Simulation summary

BaZn2Si2O7 [Cmcm] by r²SCAN → heat of formation -2.71 eV/atom